Calculated properties

| crystal | symmetry | system | method | remark | result |
|---|---|---|---|---|---|
| reaction Ru(hfac)2(CO)2* + O* → Ru(CF3C(O)CC(CF3)O)(hfac)(CO)2* + OH* on Ru(0001) precovered with 5.0 O per nm² | - | 1.59 nm² cell, hfac: hexafluoroacetylacetonate | rev-vdW-DF2 | this method missed its lab check on clean surfaces' barriers | activation barrier from reactants adsorbed at infinite separation 1.98 eV |
| O4 Si1 Zr1 | I41/amd | N–F defect pair (N(O)–F(O)), charge -1, spin 1/2, about Cs symmetry, nucleus: F with 1 Si at 1.67 Å and 2 Zr at 2.26 to 2.57 Å, part of the defect, 2.26 Å from the atom with the most spin | PBEsol on HSE06 geometries | this charge is never the stable one | spin density integrated over the atom's Voronoi cell 0.029 electrons |
| the reaction Pt(CH3)3(Cp)* → Pt(CH3)3* + (Cp)* on Si-terminated PtSi(011) (axes b < a < c) precovered with 5.7 I per nm² | - | 1.58 nm² cell | optB88-vdW//rev-vdW-DF2 | the same calculation in rev-vdW-DF2 missed its lab check on clean surfaces' barriers; the surface itself rearranges; the layer rearranges into a higher form than its reference, and a lower one may exist; the clean surface's value is doubtful; it binds differently on the clean surface | transition-state destabilisation relative to the clean surface, both energies referenced to the gas (positive = less stable) 0.66 eV |
| a single Au adatom on W(110) under 1.5% of biaxial compression | - | - | r²SCAN+rVV10 | - | nearest W neighbor distance at the minimum-energy binding site 2.67 angstrom; adsorption height at the most stable site, measured from the clean surface's topmost atom 2.12 angstrom; QTAIM (Bader) charge at the minimum-energy site -0.53 e; absolute Hirshfeld spin moment of the adatom at its most stable site 0.00 Bohr magnetons |
| Mo3 Si1 | Pm-3n | dissolved Ir, element-rich limits at μi = μi(pure element) or where a vacancy formation energy reaches zero, other compounds neglected | RPBE on r²SCAN geometries | not checked against measurements | activation energy for interstitial diffusion at equilibrium under Mo-rich conditions, referenced to the most stable site 6.96 eV; activation energy for interstitial diffusion at equilibrium under Si-rich conditions, referenced to the most stable site 6.32 eV |
| SiO2 (amorphous, surface OH: 4.1 nm⁻²) | - | band of the bend of OH bonded to Si (mixed with the Si-O stretch of OH bonded to Si; motion of the slab's own bonds; the 2nd highest in wavenumber of 3 such; one mode per cell) at the reacting site before the step O-H* + O-Si(nPr)Cl2* → (O)2Si(nPr)Cl* + HCl (earlier: Si(nPr)Cl3 binds at O-H and loses Cl as HCl), 1.5 nm² supercell | rev-vdW-DF2 | not checked against measurements; one small patch, and a learned potential made the glass | IR intensity per cell from the dynamic dipole normal to the surface 0.0 km/mol |
| dissociation of adsorbed CF into C* and F* on Pt(111) | - | - | r²SCAN+rVV10//rev-vdW-DF2 | not checked against measurements | reaction energy E_rxn, non-interacting separate adsorbates 0.99 eV |
| gas-phase addition WOF4 + SiH3N(CH3)2 → W(N(CH3)2)(SiH3O)F4 | - | - | transition-state theory with Eckart tunneling on PW6B95-D3(BJ)//ωB97X-D3(BJ) | not checked against measurements; may be far slower at low pressure | base-10 logarithm of the limiting high-pressure rate constant k∞ in cm³ molecule⁻¹ s⁻¹ at 100 °C -18.9; base-10 logarithm of the limiting high-pressure rate constant k∞ in cm³ molecule⁻¹ s⁻¹ at 200 °C -18.3; base-10 logarithm of the limiting high-pressure rate constant k∞ in cm³ molecule⁻¹ s⁻¹ at 300 °C -17.9; base-10 logarithm of the limiting high-pressure rate constant k∞ in cm³ molecule⁻¹ s⁻¹ at 400 °C -17.6 |
| heavily cadmium-doped SiGe (F-43m, 1.5×10²¹ dopant atoms/cm³ on 6.25% of the germanium sites) | - | periodically doped ordered alloy, neutral impurities, r2SCAN cell parameters from before doping, excluding SOC | LAK on r²SCAN geometries | not checked against measurements | hole–dopant coupling strength (RMS matrix element × cell volume, Δk = 0.80 Å⁻¹, 0.36 eV from the VBM) 230 eV Å³ |
| interstitial Ag in a-C:H (36 at.% H) | - | defect charge 0, energetically preferred site of each cell, arithmetic mean over cells | PBEsol on r²SCAN geometries | not checked against measurements; the glass is a bond-switching model; charge or spin leaves the guest in some cells; an electronic state is unsure | heat of solution relative to bulk Ag 2.35 eV; solution energy with a gas-phase Ag atom as reference -0.74 eV |
| Ga2O3 in the amorphous state | - | metal atom (of those within 4 Å) whose 1s level changes most at interstitial H (charge +1) | LAK on r²SCAN geometries | such values missed their lab check; a learned potential made the glass; some sites include a lasting rearrangement of the glass | mean absolute quadrupolar coupling constant C_Q (e²qQ/h) of ⁷¹Ga over the 3 sites with 6 O neighbours 10.7 MHz |
| C1 W2 | P-31m | vacancy-mediated Zr diffusion, replacing tungsten, with a tungsten-site vacancy as its partner | r2SCAN meta-GGA | - | QTAIM (Bader) net atomic charge of Zr at the saddle point 1.51 e; magnetic moment of Zr at the transition state 0 Bohr magnetons; relaxation volume ΔV_rel at the transition state 2.5 Å3; shortest Zr-C interatomic distance at the saddle point 2.17 angstrom; shortest Zr-W interatomic distance at the saddle point 2.64 angstrom |
| otherwise H-covered Si(110) | - | band of the Ge-H stretch of GeH bonded to Ge and two Si (one mode per cell) at the reacting site after the step BH3(g) → BH2* + H* (at two bonded surface atoms (bare Ge and bare Ge)), 1.3 nm² cell | rev-vdW-DF2 | not checked against measurements; the product may have lower forms | IR intensity per cell from the dynamic dipole normal to the surface 9.0 km/mol |
| wurtzite AlN | P63mc | Ga on Al's site next to a vacancy of N, charge +2, spin 1/2, about Cs symmetry, nucleus: Al with 3 N at 1.82 Å, 3.63 Å from the atom with the most spin | HSE06 hybrid DFT | - | ²⁷Al quadrupolar coupling constant 28.2 MHz; asymmetry parameter η 0.01; spin density integrated over the atom's Voronoi cell 0.065 electrons; integrated s spin density inside the atomic PAW sphere -0.001 electrons; p contribution to the site's PAW-sphere spin magnetisation 0.003 electrons; d-projected spin magnetization within the atom's PAW sphere 0.003 electrons |
| N6 Ta5 | P63/mcm | Na incorporated on the Ta sublattice, most stable of the symmetry-inequivalent sites | r2SCAN meta-GGA | - | Na Bader charge 0.82 e; μ(Na) 0 Bohr magnetons; defect relaxation volume 0.8 Å3; closest Na-N contact 2.21 angstrom; closest Na-Ta contact 2.85 angstrom |
| FE ZrO2(111) (Pca2_1) between (111)-oriented gold plates with no voltage across them | - | N = 6 cation planes, face-centred cubic Au strained to the film, sharp interfaces, monodomain, P measured from the cubic fluorite phase, planes counted along P | r²SCAN+rVV10 | not checked against measurements; the electrode is strained by up to 6.8%; an electrode reconstructed | Bader charge averaged over the cations in cation plane 1 2.66 e; Bader charge averaged over the cations in cation plane 2 2.69 e; Bader charge averaged over the cations in cation plane 3 2.69 e; Bader charge averaged over the cations in cation plane 4 2.69 e; Bader charge averaged over the cations in cation plane 5 2.69 e; Bader charge averaged over the cations in cation plane 6 2.63 e |